Crystal & Theory & Remark & Log10 of the forward rate constant in s⁻¹ (200 °C) & Log10 of the forward rate constant in s⁻¹ (300 °C) & Log10 of the forward rate constant in s⁻¹ (400 °C) \\
\hline
reaction Ta(cyclo[CCHCHCHCH])(Cp)* → Ta(Cp)* + cyclo[CCHCHCHCH]* on N-terminated ε-TaN(10-11) & harmonic transition-state theory on r2SCAN+rVV10//rev-vdW-DF2 & the same calculation in rev-vdW-DF2 missed its lab check on barriers; an adsorbate's ring lies on the surface, and has nearly left its metal; a much lower path may exist & -5.8 & -2.3 & 0.1 \\